Calculated properties

NiP2 [Pnnm], temperature: 300
functional: Boltzmann equation in PET-OMat, on a structure that the potential relaxed and DFT didn't
coherence (tunnelling) conductivity normalised to total κL at room temperature (BTE, MLIP force constants): 0.0 %
MLIP-BTE ratio of four-phonon to total scattering for heat-conducting modes at room temperature: 5 %
phonon MFP at 50% of cumulative κL at room temperature from the Boltzmann transport equation with an MLIP: 73.0 nm

Ni2Po2Br [R-3m]
functional: r2SCAN
ΔHf: -0.14 eV per atom